First-principles data

compound & space group & method & maximum atomic magnetic moment μ$_{max}$ [μ_B] & volume magnetization μ$_{0M}$ [T] & absolute value of the spin polarization at E$_{F}$ [%] & FM stabilisation energy against the most favourable competing order [meV per magnetic atom] & expt. \\
\hline
Fe$_{7}$Mn$_{2}$Si$_{3}$ & P$\bar{3}$m1 & r2SCAN & 2.65 & 0.00 & 0.00 & -15 & - \\
FePd & P$\bar{3}$m1 & r2SCAN & 3.26 & 1.44 & 44 & 14.7 & FePd (CuAu type, P4/mmm): ordered moment = 2.9 μB (for Fe, ordered state); FePd (L1_0, P4/mmm): saturation magnetisation = 1.38 T \\